Simulation summary

Q: What does r²SCAN+rVV10 give for La3BN (space group P3m1) (remark: the magnetic order is undecided)?
A: The magnetic moment is 0.00 μB per atom.